Crystal & System & Method & Result \\
\hline
Si(100)(2×1)-H, one H atop each dimer atom & etch step (*Si)2(*SiH)SiH + H2O2(g) → (*Si)(*SiH)SiH(OH) + *Si(OH) (H2O2 breaking the Si-Si back bond), cell area 1.18 nm² & r²SCAN+rVV10 & ZPE correction to the adsorption energy before reaction 0.03 eV; zero-point vibrational energy correction to the reaction energy, separated reactants to product 0.07 eV \\
silanol-terminated alpha-cristobalite SiO$_{2}$ (101) surface, 4.9 OH nm⁻², all single silanols & etch step (*O)3SiF + F2(g) → (*O)2SiF2 + *OF (F2 breaking the Si-O back bond), cell area 1.63 nm² & r²SCAN+rVV10 & ZPE correction to the adsorption energy before reaction 0.02 eV; zero-point vibrational energy correction to the reaction energy, separated reactants to product 0.03 eV \\
clean GaAs(110) surface & etch step HBr(g) → Br (on 1 Ga) + H (on 1 As) (HBr splitting its H-Br bond, starting over Ga and As), in-plane cell area of 1.35 nm² & r²SCAN+rVV10 & zero-point energy correction to the adsorption energy prior to reaction 0.03 eV; change in zero-point energy from the separated reactants to the product 0.06 eV \\
otherwise H-covered Si(001) with a (2×1) reconstruction & reaction Ge2H6(g) → GeH3* + GeH3* (dissociative adsorption; GeH3 goes to the Si atom and GeH3 to the Sn atom) at the two atoms of one dimer (bare Si and bare Sn), surface supercell of 2.36 nm² & r²SCAN+rVV10 & ZPE correction to the adsorption energy of the unreacted adsorbed state 0.02 eV; zero-point vibrational energy (ZPVE) correction to the reaction energy of the product relative to the separated reactants 0.02 eV \\